| Formula | System | Functional | Remark | Result |
|---|---|---|---|---|
| antiparallel bilayer of GaSe-type AlSe on SnS2 midway between AbC AccA and AbC BaaB stacking | sites lettered from the bottom, anions in capitals, strained to a common lattice | LDA | not checked against measurements | energy relative to AbC AccA stacking 20.34 meV per unit cell; interlayer separation measured between the facing planes of atoms 3.121 Å; potential step ΔV (upper minus lower vacuum) 123.1 mV |
| TS2 for cleavage of the Ga–O bond of the Ga2O3 model cluster GaCl2(H2O)-OGa(OH)2(H2O) by HCl in water | 3 further explicit waters, etchant at 1 mol/L, its parts already together, a path on which the metal first binds the new group; at this point: Ga-O breaks | B3LYP-D4/C-PCM | - | interatomic distance r(Ga-O) for the bond to the departing group 2.782 Å; magnitude of the unstable-mode frequency 67 cm-1 |